First-principles data

Within DFT-r2SCAN, Sc2Ni4Ga3 (Cmce) is found to have a magnetization M of 0.00 μB per atom. Within DFT-r2SCAN, Nb2Mo2AlC3 (P6_3/mmc) is found to have a magnetization M of 0.00 μB per atom. Within HSEsol, CuZn2GaTe4 (I-42m) is found to have a magnetization M of 0.00 μB per atom. Within DFT-r2SCAN, BaRuB (P4/nmm) (remark: the magnetic order is undecided) is found to have a magnetization M of 0.25 μB per atom.